Al<sub>3</sub>P<sub>2</sub>Sb (space group Cm, No. 8) by r2SCAN -> mean bond length between the Al site and its 4 nearest neighbours 2.476 Å